Ga3Ti4 (space group #65) / r2SCAN / cell length a 5.093 angstrom / unit-cell parameter b 8.813 angstrom / unit-cell edge length c 4.856 angstrom / D_calc 6.105 g/cm³ / mean nearest-neighbour distance 2.547 angstrom / mean interatomic distance between gallium and its 12 nearest neighbouring atoms 2.747 angstrom
VZnO3(001) slab (space group #62), film 5.0 angstroms in thickness / r2SCAN / VBM depth below vacuum 5.04 eV
Cu3PS4 (space group Pmn21), Te substituting for Cu (site 1 of 2), 1 in 12 / vdW-DF-C09 (remark: doubtful: it includes the strain energy of another functional's geometry) / substitutional energy 2.77 eV
MgNa3HP2O8 (space group #2), Si dopant on a P site, 1-in-6 replacement / HSEsol (remark: doubtful: the cell isn't fully relaxed) / theoretical largest E_g near the Fermi energy 5.186 eV / theoretical electronic gap between occupied and empty levels 1.546 eV / total magnetization of the cell 1 μB / largest on-site spin moment 0.562 μB
Y18AgPd11Cu6 (space group P31m) / PBEsol / electronic density of states near the Fermi level (within about 0.4 eV) 0.687 states/eV per atom
Cu21IrAg2 (space group #10) / PET-MAD-S 1.6 (machine-learned potential) / bulk modulus B 138 GPa
Mo3TaSe6Te2 (space group #156), Sb dopant on a Mo site (site 2 of 3), 1-in-9 replacement / HSE06 (remark: doubtful: the run may have ended in a false, metastable or unconverged electronic or spin state) / total magnetization of the cell 0.286 μB / largest on-site spin moment 0.056 μB
Fe2GdB2(100) slab (space group #139), film 5.4 angstroms in thickness / r2SCAN / net spin moment 2.01 Bohr magnetons per atom
Ni2BiSbO8 (space group Imm2) / r2SCAN / net spin moment 0.17 Bohr magnetons per atom
orthorhombic ZnSiN2 (space group Pna21), Au substituting for Si, 1 in 8 / HSE06 / substitutional energy 10.42 eV
Y2CN2O2 (space group #164), P dopant on a N site, 1-in-18 replacement / B3LYP / theoretical largest E_g near the Fermi energy 5.056 eV / theoretical electronic gap between occupied and empty levels 5.056 eV
Y3As2Bi (space group P-3m1), (10-10) surface, 3.6 Å film / PBEsol / γ_surf 1.46 J/m²
In2Cu3Pd3 (space group #47) / r2SCAN / cell length a 3.969 angstrom / unit-cell parameter b 3.977 angstrom / unit-cell edge length c 7.562 angstrom
InIr2Ti2 (space group #127), neutral In-on-Ir antisite defect, 40-atom simulation cell, with respect to the elemental phases / r2SCAN / ΔE_f 1.53 eV
Ga2Au4Mg2Sr3 (space group #164) / r2SCAN / cell length a 4.502 angstrom / unit-cell edge length c 16.09 angstrom
In2RhIr (space group #123), Ag dopant on a Rh site, 1-in-8 replacement / r2SCAN / cell length a 4.624 angstrom / unit-cell edge length c 3.138 angstrom / mean dopant–neighbour distance over the 8 closest atoms 2.848 angstrom / per-atom volume change ΔV/V_0 0.970 %
V2Cu2MgO8 (space group #12), Nb dopant on a vanadium site, 1-in-4 replacement / PBEsol+DMFT (remark: not the ground state) / largest long-lived d-shell local moment in the paramagnetic state 0.795 μB / max. d-shell μ_inst 1.439 μB
Al2Zn4Ca (space group #139), Ga dopant on an Al site, 1-in-8 replacement / r2SCAN / electronic density of states near the Fermi level (within about 0.4 eV) 0.369 states/eV per atom
KAgF3 (potassium trifluoroargentate(II)) (space group #62), (100) facet, film 12.3 angstroms in thickness / r2SCAN+SOC / electronic density of states near the Fermi level (within about 0.2 eV) 0.240 states/eV per atom
Nb2MoRu (space group Fm-3m), Pb substituting for Mo, 1 in 8 / rev-vdW-DF2 (remark: doubtful: it includes the strain energy of another functional's geometry) / substitutional energy 3.01 eV
ZrAl2O5 (space group #63) / HSE06 / theoretical band gap 6.54 eV
Ta4Pt4Si3Ge (space group Pm) / HISS+SOC (remark: doubtful: it includes the strain energy of another functional's geometry) / excess enthalpy over a mechanical mixture of Pnma TaPtSi and Pnma TaPtGe -5.473 meV/atom
BaSbAsO6 (space group #149) / MACE-MPA-0 (machine-learned potential) / lowest optical phonon frequency at Γ (imaginary shown as negative) 88.46 cm-1
Au5Pd2Mg (space group #55), Ni dopant on a Pd site, 1-in-8 replacement / r2SCAN / electronic density of states near the Fermi level (within about 0.4 eV) 0.296 states/eV per atom
FeZrAs2 (space group P4/nmm), neutral As-on-Fe antisite, 32-atom cell / PBEsol / electronic density of states near the Fermi level (within about 0.4 eV) 0.660 states/eV per atom
InGa3TeSe3 (space group P3m1), I substituting for Se (site 2 of 3), 1 in 12 / PBEsol+D3(BJ) (remark: doubtful: it includes the strain energy of another functional's geometry) / substitutional energy 0.65 eV
Pd3Se4 (space group #12) / rVV10 / theoretical band gap 0.00 eV
Y5P4S (space group I4/m), (110) surface, 12.5 Å film / SevenNet-0 (machine-learned potential) / γ_surf 1.10 J/m²
AlGa3PAs3 (space group #156) / r2SCAN / cell length a 3.960 angstrom / unit-cell edge length c 13.05 angstrom
Co3Al2Si (space group P4/mmm), (110) surface, 5.9 Å film / r2SCAN / γ_surf 2.10 J/m²
W5Ag (space group Cmmm) / HSE06 (remark: doubtful: it includes the strain energy of another functional's geometry) / enthalpy of formation 0.53 eV atom⁻¹
NbMoSe3Te (space group Pmn21) / HISS / electronic density of states near the Fermi level (within about 0.4 eV) 0.448 states/eV per atom